DFT results

cubic zirconia (Fm-3m), P = 1.5 GPa by DFT-PBE => m_e* 0.81 mₑ
cristobalite-type boron phosphate (I-4) by DFT-PBEsol => m_e* 0.58 mₑ
HgCdMg2Te4 (Cm), biaxially strained by -1% in the (010) plane by DFT-PBE => m_e* 0.10 mₑ
SnTiPb2O6 (P4/mmm) by DFT-PBEsol (remark: doubtful) => m_e* 0.71 mₑ
ordered Cd0.75Zn0.25Se (Cm), biaxially strained by +1% in the (010) plane by DFT-PBEsol => m_e* 0.06 mₑ
PbSi5N8 (Pm) by DFT-PBE => m_e* 0.56 mₑ
2H-silicon carbide (P63mc), biaxially strained by +1.5% in the (0001) plane by DFT (LDA) => m_e* 0.35 mₑ [experimental value: unstrained SiC (α, P63mc): electron mass = 0.6 m_e (averaged effective mass)]
LiBiO3 (R-3), on the lattice of LiNbO3 by revPBE => m_e* 0.35 mₑ
MgB2H8 (P42nm) by DFT-PBEsol => m_e* 0.61 mₑ
SnSSe, two-dimensional crystal, biaxial strain ε_∥ = +1.6% by DFT-PBEsol => m_e* 0.34 mₑ
ZnSnO3 (R3c) by DFT-r2SCAN => m_e* 0.22 mₑ
ordered Sc0.75Al0.25N (P-43m), ε_[110] = -0.75%, uniaxial by DFT-PBEsol => m_e* 0.49 mₑ
Mg3CdZn2O6 (Cm), -1% biaxial strain in the (001) plane by DFT-PBE => m_e* 0.26 mₑ
α-Si3N4 (P31c) by AM05 => m_e* 0.69 mₑ [experimental value: Si3N4 (amorphous): electron mass = 0.5 m_e (film, approximate value)]
Al2GaInN4 (P-42m), +4.5% [110]/[001] shear strain by r2SCAN+D3(BJ) => m_e* 0.23 mₑ
delafossite AgScO2 by MS2 => m_e* 0.59 mₑ